Simulation summary

* CsKIn2Sb8 in P2, temperature: 600, bands: hse06, carriers: electrons, doping: 19: r²SCAN's bands fitted to HSE06's (with spin-orbit coupling) bandgap of the input band structure (HSE06 with SOC) 1.44 eV